- InAlN2 (P3m1): DFT (PBEsol) (remark: doubtful) orientationally averaged electronic relative permittivity εr,∞ 6.387
- monoclinic Al2Ga2P3Sb (No. 6): DFT (PBEsol) calculated minimum direct band gap 0.528 eV
- trigonal ReS3SeSn (No. 156): rVV10 N(EF) 0.396 states/eV per atom, DOS spin polarization near EF 74.45 %, maximum spin magnetic moment on a single atom 0.645 μB
- trigonal InN2Sc (No. 164): PET-MAD-S 1.6 (machine-learned potential) volume per atom 11.9 Å³ per atom
- monoclinic InN4Sc3 (No. 12): DFT (PBEsol) static k value 45.2
- 21R-carborundum, (11-20) in-plane biaxial strain of +1%: EDIP (force field) strain-induced change in total energy 3.152 meV atom⁻¹, avg. in-plane stress (+ = tension) 4.815 GPa
- Y2Ni5Cu5 (Pmmm): DFT (PBE) volume per atom 14.2 Å³ per atom
- SnMo3S8 (P-6m2): PBE+D3(BJ) volume per atom 18.3 Å³ per atom
- monoclinic Co6NiRu (No. 6), uniaxially strained by -1.5% along [001]: DFT (PBEsol) volume per atom 10.7 Å³ per atom
- monoclinic Pd2PtSi4Ti (No. 6), uniaxially strained by -3% along [010]: DFT (PBEsol) average DOS within approximately ±0.2 eV of the Fermi level 0.593 states/eV per atom, strain-induced change in total energy 2.897 meV atom⁻¹, applied uniaxial stress (σ > 0 for tension) -1.466 GPa
- cubic metallic silver (No. 225): DFT (PBE) average DOS within approximately ±0.2 eV of the Fermi level 0.275 states/eV per atom, average Fermi velocity 13.93 10⁵ m/s, shear modulus (VRH average) 27.26 GPa, Hill Young's modulus EH 74.39 GPa, elastic stiffness constant C11 111.0 GPa, elastic stiffness constant C12 81.73 GPa; vs lab value: shear modulus 28 GPa (single crystal), Young's modulus 83 GPa (fcc), C11 124 GPa (A1, single crystal, 298 K, adiabatic), C12 89.7 GPa (fcc, single crystal, 298 K)
- tetragonal FeMnSb (No. 129), in the unit cell of MnFeAs: DFT (PBEsol) magnetic moment 0.00 μB per atom
- trigonal Al2GaN3 (No. 156), (10-10) in-plane biaxial strain of -0.75%: GLLB-SC (remark: doubtful) directionally averaged hole effective mass (harmonic mean) 0.640 m0
- γ-titanium monohydride (No. 131): DFT (PBEsol) average DOS within approximately ±0.2 eV of the Fermi level 0.568 states/eV per atom, average Fermi velocity 2.526 10⁵ m/s
- TaWSe4 (C2/m), +3% uniaxial strain along [001]: PBE+D3(BJ) strain-induced change in total energy 8.678 meV atom⁻¹, applied uniaxial stress (σ > 0 for tension) 4.650 GPa
- monoclinic CGe2Pb2 (No. 8), in the unit cell of Sn2Ge2C: RPBE (remark: doubtful) average DOS within approximately ±0.2 eV of the Fermi level 0.308 states/eV per atom